DFT results

Formula & Symmetry & Case & Functional & Remark & Equilibrium activation energy of diffusion by Zr vacancies, from its most stable site (Zr-rich) [eV] & Equilibrium activation energy of diffusion by Zr vacancies, from its most stable site (C-rich) [eV] \\
\hline
CZr & Fm$\bar{3}$m, cubic & Cd solute, chemical potentials bounded by the elemental phases or spontaneous vacancy formation, competing compounds not considered & RPBE on r2SCAN geometries & the same calculation in r2SCAN missed its lab check; this route is in doubt & 9.94 & 7.41 \\